Formula	Space group	Case	Theory	Result	measured
MgSiNi3	Pm-3m, cubic	-	revTPSS	average DOS within approximately ±0.2 eV of the Fermi level 0.575 states/eV per atom	-
LaY	P3m1, trigonal	under +1.5% shear between [1-100] and [11-20]	DFT (PBE)	average DOS within approximately ±0.2 eV of the Fermi level 1.569 states/eV per atom; energy difference ΔE with respect to the unstrained lattice 0.427 meV/atom; shear component of the stress tensor 0.274 GPa	-
L12 MnNi3	-	(001) plane strained biaxially by -2.25%	DFT (PBE)	average DOS within approximately ±0.2 eV of the Fermi level 1.003 states/eV per atom; Fermi velocity averaged over the Fermi surface 2.625 10⁵ m/s; near-EF spin polarization 1.21 %; largest single-site spin moment (m_max) 3.120 μ_B; energy difference ΔE with respect to the unstrained lattice 9.686 meV/atom; mean in-plane stress σ∥ (positive = tensile) -6.153 GPa	unstrained MnNi3 (Pm-3m): ordered moment = 3.15 μB (for Mn, atomically ordered alloy, approximate value)
Bi2RuAlO6	R-3	-	DFT (PBEsol)	average DOS within approximately ±0.2 eV of the Fermi level 0.444 states/eV per atom; near-EF spin polarization -85.76 %; largest single-site spin moment (m_max) 0.719 μ_B	-